trigonal MoRuIrO6 (No. 156)
functional: r²SCAN
lattice constant a: 3.488 Å
lattice constant c: 8.326 Å
density: 9.187 g/cm³
mean distance to the nearest neighbour: 2.082 Å

orthorhombic Co7Rh (No. 44)
functional: MACE-MPA-0 (machine-learned potential)
energy of formation: 0.03 eV/atom

monoclinic InB3P3As (No. 8)
functional: DFT-LDA
density of states within about 0.2 eV of the Fermi level: 0.052 states/eV per atom

rhombohedral LiLuS2 (No. 166), biaxially strained by -1.5% in the (0001) plane
functional: PET-OMat-S (machine-learned potential)
energy relative to the unstrained cell: 4.102 meV/atom
mean in-plane stress, positive in tension: -2.285 GPa

rhombohedral W2S3Se (No. 160), biaxially strained by -1.2% in the (0001) plane
functional: DD-r2SCANH+SOC
theoretical smallest direct gap: 2.078 eV

monoclinic In2AlP3 (No. 8)
functional: mBJ
theoretical smallest direct gap: 2.251 eV

tetragonal CrPt2Al (No. 123), lattice fixed to that of CrPt2Ga
functional: v2-sregTM
density of states within about 0.4 eV of the Fermi level: 0.417 states/eV per atom
largest spin moment on one atom: 3.357 μB

orthorhombic SeOCl2 (No. 29)
functional: Hartree-Fock
theoretical smallest direct gap: 11.88 eV

C6H18B3Cl6N3Pb3 (R3c)
functional: TM
remark: doubtful
hole mass (harmonic mean over directions): 1.886 m_e

monoclinic C6F4I2 (No. 14), biaxially strained by -1% in the (001) plane
functional: r2SCAN+D3(BJ)
mean electron mass: 0.78 m_e

tetragonal ScPt2Ga (No. 123)
functional: GGA-PBEsol
volume: 16.0 Å³/atom

monoclinic La4Zn4Al3In (No. 6), -0.75% strain applied along the [100] axis
functional: r²SCAN
volume: 23.6 Å³/atom

monoclinic LiNaBi2S4 (No. 10), lattice fixed to that of LiNaBi2Se4
functional: DSH
theoretical band gap: 2.08 eV

ScAlPAs (I41md)
functional: r²SCAN
lattice constant a: 5.362 Å
lattice constant c: 10.38 Å
density: 3.957 g/cm³
mean distance to the nearest neighbour: 2.507 Å

tetragonal Ba3CaAg4Se2Te2F4 (No. 107), biaxially strained by +0.8% in the (001) plane
functional: SevenNet-l3i5 (machine-learned potential)
energy relative to the unstrained cell: 0.443 meV/atom
mean in-plane stress, positive in tension: 0.372 GPa

cubic MoMnIrGe (No. 216)
functional: r²SCAN
remark: doubtful; without LO-TO splitting
top optical phonon: 245 cm-1

SrSb4O6Br2 (I4/mmm), +0.75% biaxial strain in the (001) plane
functional: vdW-DF3-opt1
theoretical band gap: 0.00 eV

cubic SrMoS3 (No. 221), 6 GPa
functional: PBEsol+DMFT
largest lasting moment of a d shell in the paramagnet: 0.359 μB
largest instantaneous moment of a d shell: 1.807 μB
mass enhancement of the quasiparticles: 1.228

hexagonal MoO3 (No. 173)
functional: GGA-PBEsol
shear modulus (Hill average): 56.78 GPa
Young's modulus (Hill average): 137.3 GPa
elastic constant C11: 144.7 GPa
elastic constant C12: 40.80 GPa
elastic constant C13: 36.54 GPa

B3 BeTe, +2.4% strain applied along the [110] axis
functional: PET-MAD-S 1.6 (machine-learned potential)
energy relative to the unstrained cell: 3.845 meV/atom
uniaxial stress, positive in tension: 2.218 GPa

orthorhombic Cd3HgSe2Te2 (No. 38)
functional: sX-LDA
theoretical band gap: 0.60 eV

triclinic AlGaP2Te4Se4 (No. 1), -0.5% strain applied along the [100] axis
functional: GLLB-SC
mean electron mass: 0.64 m_e

Ti3NbC2N2 (R3m)
functional: HSE
density of states within about 0.2 eV of the Fermi level: 0.296 states/eV per atom

tetragonal Mg2Hg3Te5 (No. 119), biaxially strained by +1.6% in the (001) plane
functional: HSE
strain normal to the (001) plane: -2.164 %